First-principles data

Be4B6O12S in I-43m; r2SCAN meta-GGA; energy separation between the two highest valence bands: 0.00 eV
Ni2IrZnB in P4/mmm; r2SCAN meta-GGA; absorptive part of the interband relative permittivity at 0.5 eV: 50; absorptive part of the interband relative permittivity at 0.75 eV: 48; absorptive part of the interband relative permittivity at 1 eV: 50; absorptive part of the interband relative permittivity at 1.25 eV: 39; absorptive part of the interband relative permittivity at 1.5 eV: 38; absorptive part of the interband relative permittivity at 2 eV: 21
tetragonal Sr2Zn3GaGe4 in P-4m2; r2SCAN meta-GGA; mean Bader effective charge QB of Sr: 1.40 e; mean Bader effective charge QB of Zn: 0.05 e; mean Bader effective charge QB of Ga: 0.09 e; mean Bader effective charge QB of Ge: -0.76 e
C6H15AgF6N3P in P-1; r²SCAN+rVV10; N 2p PDOS per atom integrated over occupied states: 4.1; occupied N 2p band center relative to the valence band maximum: -5.60 eV; H 1s PDOS per atom integrated over occupied states: 0.6; occupied H 1s band center relative to the valence band maximum: -6.07 eV; F 2p PDOS per atom integrated over occupied states: 5.4; occupied F 2p band center relative to the valence band maximum: -6.11 eV